1. PtAl4 in I4/m, (110) slab, 4.4 Å thick: GGA-PBEsol average distance from each atom to its closest neighbor 2.611 Å, film thickness t from the outermost nuclear positions 3.196 Å, closest atom–atom distance 2.608 Å